Computed values

## single Mo adatom on a single pseudomorphic layer of Re on Ru(0001)
r2SCAN+rVV10 results
remark: not checked against measurements; the added element's arrangement is assumed
hopping diffusion barrier in the easiest direction: 0.482 eV

## one Cu adatom on Cu(111) with substitutional Ag at x = 0.25 in the first atomic layer
RPBE results
remark: not checked against measurements; the added element's arrangement is assumed
hopping diffusion barrier in the easiest direction: 0.396 eV
barrier for exchange with a surface atom: 0.875 eV

## Cu/Mo(110) (single adatom)
r2SCAN+rVV10 results
remark: this method missed its lab check on barriers
hopping diffusion barrier in the easiest direction: 0.264 eV

## N/Ir(111) (single adatom)
PBEsol results
remark: the same calculation in r2SCAN+rVV10 missed its lab check on barriers
hopping diffusion barrier in the easiest direction: 0.745 eV

## a single Rh adatom on Rh(111) with Mo in a quarter of its top layer
RPBE results
remark: not checked against measurements; the program warned about an electronic state; the added element's arrangement is assumed
hopping diffusion barrier in the easiest direction: 0.854 eV

## single Cu adatom on Co(0001) with In in a quarter of its top layer
RPBE results
remark: not checked against measurements; the added element's arrangement is assumed
hopping diffusion barrier in the easiest direction: 0.478 eV

## a single Mo adatom on W(110) with Ti in a quarter of its top layer
r2SCAN+rVV10 results
remark: not checked against measurements; the added element's arrangement is assumed
hopping diffusion barrier in the easiest direction: 1.399 eV

## Ti/Ta(110) (single adatom)
RPBE results
remark: the same calculation in r2SCAN+rVV10 missed its lab check on barriers; functionals disagree on its spin
hopping diffusion barrier in the easiest direction: 0.246 eV